With RPBE on r2SCAN+rVV10 geometries, we obtain for (0001)-oriented wurtzite Al0.67Sc0.33N between shorted (111)-oriented platinum electrodes (8 cation planes thick, ordered alloy with zigzag chains of the rarer cation, fcc Pt strained to fit the film, abrupt single-domain model, polarized from bottom to top, with one added N atom in the layer of cation plane 2 from the bottom, one per 55 Å², neutral cell) (remark: not checked against measurements) a formation energy of the added N, relative to N2 at 0 K, uncorrected of 3.03 eV.